Simulation summary

the reaction HCOOH* → CHOH* + O* on Mo(321) precovered with 1.2 C6H6 per nm², 1.67 nm² cell by harmonic transition-state theory on r2SCAN+rVV10//rev-vdW-DF2 (remark: the same calculation in rev-vdW-DF2 missed its lab check on clean surfaces' barriers; any barrier to entering the layer is left out) -> log10 of the unblocked reaction probability per gas-surface encounter at 300 °C (no blocking by the layer) 0.0
*HCOOH → *COOH + *H on CH3*-precovered Ru(0001), 5.9 CH3* nm⁻², slab cell with a surface area of 1.02 nm² by harmonic transition-state theory on rev-vdW-DF2 (remark: this method missed its lab check on clean surfaces' barriers; any barrier to entering the layer is left out) -> log10 of the unblocked reaction probability per gas-surface encounter at 300 °C (no blocking by the layer) -1.4
conversion of adsorbed HCHO to adsorbed CH2 plus adsorbed oxygen on Rh(111) covered beforehand by 1.3 hfac per nm², 1.57 nm² cell, hfac: hexafluoroacetylacetonate by harmonic transition-state theory on rev-vdW-DF2 (remark: this method missed its lab check on clean surfaces' barriers; any barrier to entering the layer is left out) -> log10 of the unblocked reaction probability per gas-surface encounter at 300 °C (no blocking by the layer) -3.3
reaction Ir(Me-amd)(CO)2* → Ir(CO)2* + Me-amd* on Ir(111) precovered with 11.2 Al per nm², 1.61 nm² cell, Me-amd: N,N'-dimethylacetamidinate by harmonic transition-state theory on optB88-vdW//rev-vdW-DF2 (remark: the same calculation in rev-vdW-DF2 missed its lab check on clean surfaces' barriers; the surface itself rearranges; the search may have missed a lower arrangement of the layer; may be too fast, as any rise to the separated fragments isn't counted) -> log10 of the fraction of gas-phase collisions with the surface that lead to reaction at 300 °C 0.0